First-principles data

Calculations on Si2GeSn (R3m) with PBEsol yield a volume of 24 Å³/atom.
Calculations on AsLi₆O₈Sb (P2) with LAK yield a calculated widest gap near the Fermi level of 4.280 eV and a calculated gap between filled and empty levels of 4.280 eV.
Calculations on IrO₄Ti (Pmmm) with r2SCAN yield a density of states within about 0.4 eV of the Fermi level of 0.245 states/eV per atom.
Calculations on a (112̄0)-oriented surface of AlGa₄P₅ (R3m) (slab thickness = 3.9 Å) with r2SCAN yield a calculated smallest direct gap of 2.458 eV.
Calculations on neutral antisite Ta on the Nb sublattice (Ta_Nb) in C₂NbTa (R3̄m) (28 atoms per supercell) with r2SCAN+SOC yield a density of states within about 0.4 eV of the Fermi level of 0.319 states/eV per atom.
With r2SCAN+rVV10, we obtain for a (112̄0)-oriented surface of AgAlAu (R3m) (slab thickness = 7.4 Å) a work function of 4.5 eV.
Calculations on a neutral vacant Hf site (Va_Hf) (site 2 of 2) in GeHf₃O₈ (P4̄m2) (pure-element reservoirs, 24-atom supercell) with WC (remark: doubtful: it includes the strain energy of another functional's geometry) yield a defect formation energy of 16.1 eV.
With rev-vdW-DF2, we obtain for a freestanding sheet of Pb₂SeTe (remark: doubtful: the cell and its end members may not have kept one structure) an energy of mixing from PbSe and PbTe as such sheets of 20.85 meV/atom.